With EAM (force field), we obtain for Ni3PdCu (Cmcm) a volume of 12 Å³ per atom. With r²SCAN, we obtain for the (110) face of AlAuTi (I4mm, #107) (d_slab = 4.1 Å) a density of states within about 0.2 eV of the Fermi level of 1.318 states/eV per atom. With SevenNet-0 (machine-learned potential), we obtain for a neutral Mg vacancy (V_Mg) in NiRh₅Mg₂B₂ (P4/mbm, #127) (40-atom host supercell, chemical potentials taken from the elemental phases) a formation energy of 2.4 eV. With HSEsol, we obtain for the (010) face of NbYO₄ (P2/c, #13) (d_slab = 16.2 Å) an ionization energy of 8.2 eV. Calculations on the (100) face of CuGdO₃ (Pnma, #62) (d_slab = 6.2 Å) with GGA-PBEsol yield an electron affinity of 5.5 eV. Calculations on the (010) face of Zn₃Pd₂Sr₂ (C2/m, #12) (d_slab = 10.3 Å) with GGA-PBEsol yield a density of states within about 0.2 eV of the Fermi level of 0.443 states/eV per atom. Calculations on Sn₃Mg₄ (Immm, #71) with r2SCAN+D3(BJ) yield a density of states within about 0.2 eV of the Fermi level of 0.354 states/eV per atom. Calculations on Mn4Al3Zn (I4/mmm) with MACE-MPA-0 (machine-learned potential) yield a shear modulus (Hill average) of 76.25 GPa, a Young's modulus (Hill average) of 192.7 GPa, a highest zone-centre vibration of the computed cell of 306.9 cm⁻¹, an energy of mixing from MnAl and MnZn in the P4/mmm structure of 0.020 meV/atom, a Poisson's ratio (Hill average) of 0.264 and a longitudinal speed of sound in a polycrystal of 6.464 km/s. Calculations on a neutral Ga vacancy (V_Ga) (5-fold site) in Ga₉Ag₃Sr (P-1, #2) (supercell of 26 atoms) with GGA-PBEsol yield a largest shift of a host atom of 0.415 Å. Calculations on Ga substituting for Fe in L10 NiFe (P4/mmm) (1 in 16) with r²SCAN yield a density of states within about 0.4 eV of the Fermi level of 0.570 states/eV per atom, a spin polarisation near the Fermi level of -51.51 %, a net spin moment of the cell of 51.85 μB and a largest spin moment on one atom of 2.868 μB. With r2SCAN+SOC, we obtain for the (100) face of SrLi₂AsH (Cmcm, #63) (d_slab = 4.2 Å) an electron affinity of 1.8 eV. Calculations on a Pt atom occupying a Si lattice site (Pt_Si) in FeSi₂ (P4/mmm, #123) (substitution level 1/16) with r2SCAN+SOC (remark: doubtful: it includes the strain energy of another functional's geometry) yield a substitution energy of 0.2 eV. Calculations on a Ge atom occupying a Zn lattice site (Ge_Zn) in ZnN₆ (P1, #1) (substitution level 1/4) with r²SCAN (remark: doubtful: a label or description may not fit the structure that was computed) yield a mean distance from the doped site to its 4 nearest neighbours of 2.237 Å. With HSE, we obtain for Ni5In3 (Cmmm) a volume of 14 Å³ per atom. Calculations on the (100) face of ZnNi₈Co₂ (C2/m, #12) (d_slab = 12.2 Å) with PET-OMat-S (machine-learned potential) yield a surface energy of 2.7 J/m². With HSE, we obtain for the (11-20) face of InCuPd₂ (P3m1, #156) (d_slab = 8.7 Å) a computed band gap of 0.0 eV.